{"compound": "m-HfO₂(1̄11) fluorinated to 18.3 F atoms/nm²", "system": "recoil ejection of O from the surface, 18.95 eV O recoil perpendicular to and away from the surface, site 2.94 Å below the outermost atom, 4 O–Hf surface bonds, cell area 1.31 nm², 0 K, one run", "method": "r2SCAN molecular dynamics", "increase in potential energy at t = 48.35 fs [eV]": 15.18, "increase in potential energy at t = 66.13 fs [eV]": 16.13, "increase in potential energy at t = 89.08 fs [eV]": 14.82, "increase in potential energy at t = 115.1 fs [eV]": 13.39, "increase in potential energy at t = 142.24 fs [eV]": 14.88}
{"compound": "clean (100) surface of silicon with buckled dimers in a p(2×2) arrangement", "system": "one impact of a neutral 50 eV Ne atom, θi = 0° from the normal, aim point 0.1 Å off the topmost Si, impact parameter b = 0.10 Å (top Si) and 1.82 Å (Si, 1.4 Å deep), T_slab = 0 K, depth = 0 at the topmost host atom, positive downward", "method": "r2SCAN molecular dynamics", "remark": "the pseudopotentials make the closest collision's repulsion too low; one trajectory, not a mean", "increase in potential energy at t = 0.6 fs [eV]": 0.05, "increase in potential energy at t = 3.6 fs [eV]": 0.30, "increase in potential energy at t = 6.6 fs [eV]": 1.68, "increase in potential energy at t = 9.6 fs [eV]": 7.27, "increase in potential energy at t = 13.3 fs [eV]": 27.76, "increase in potential energy at t = 16.6 fs [eV]": 6.81}